Simulation summary

interstitial O in loosely packed, low-density amorphous InGaZnO4 (4.75 g/cm³), at a site where it rests at charge 0 as a peroxide ion, with O bonded to Ga at 1.86 Å, and O bonded to Zn at 1.97 Å, In at 2.14 Å / HISS (remark: a learned potential made the glass; not checked against measurements, and a related check on crystals missed; a single hole may be bound too weakly; one site in one model) / effective correlation energy U -0.85 eV
a Si vacancy near the interface of SiO2 on the polar faces of 4H-SiC, 0.7 Å into the 4H-SiC from interface 1, the Si face, (0001), of 4H-SiC against SiO2, at a site bonded to 3 C + 1 O / r²SCAN (remark: one site in one model; the defect moves or rebonds away from this site; includes a wider rearrangement of the stack; the same calculation in HSE06 missed its lab check) / effective correlation energy U (charge +1) 1.22 eV